First-principles data

Within r2SCAN meta-GGA, the Ge_i defect in zinc-blende SiGe (an ordered alloy, charge 0, atom: Ge with 3 Ge at 2.43 to 2.63 Å and 4 Si at 2.49 to 2.92 Å, part of the defect) (remark: metastable, as the same atoms form a lower defect; leaves out electrons in basins with no nucleus) is found to have a QTAIM atomic charge of Ge in the ground state of -0.04 e and a Δq_Bader(Ge) relative to the pristine bulk of 0.31 e. The (N_Ge–Si_Ge) defect complex in alpha-Ge (experimental lattice constants, q = -1) was studied in r2SCAN meta-GGA, where its Bader charge of one Ge atom 4.1 Å from the defect center equals -0.01 e, its mean Bader charge on 2 Ge atoms at 4.6 Å from the defect centre equals -0.02 e, its mean Bader charge on 2 Ge atoms at 4.8 Å from the defect centre equals -0.01 e and its Bader charge of one Ge atom 5.3 Å from the defect center equals -0.02 e. Within r2SCAN meta-GGA, N on O's site next to N on O's site in rutile GeO2 (P42/mnm) (charge +2) is found to have a Bader charge of one Ge atom 1.9 Å from the defect center of 2.47 e, a Bader charge of one O atom 2.3 Å from the defect center of -1.24 e, a Bader charge of one Ge atom 2.4 Å from the defect center of 2.49 e, a Bader charge of one O atom 2.4 Å from the defect center of -1.28 e, a Bader charge of one O atom 2.5 Å from the defect center of -1.25 e and a Bader charge of one Ge atom 2.6 Å from the defect center of 2.53 e. Within r2SCAN meta-GGA, the (Ge_Si–H_i) defect complex in 4H-SiC (P63mc, no. 186) (4H polytype, charge +1, on the Si site with 4 C at 1.89 to 1.90 Å, atom: Ge with 4 C at 1.94 to 2.04 Å, part of the defect) is found to have a QTAIM atomic charge of Ge in the ground state of 1.54 e.